Crystal	Symmetry	Theory	Remark	Alloy formation enthalpy from the Pm-3m parent compounds RuAl and RuGe [meV atom⁻¹]
Ru4Al3Ge	Im-3m	HSE06	doubtful: it includes the strain energy of another functional's geometry	-72.66